DFT results

rhombohedral Bi2Te3 (R-3m), Na on Bi's site | r2SCAN+rVV10 | net atomic charge of Na from Bader analysis, defect charge state -2 0.83 e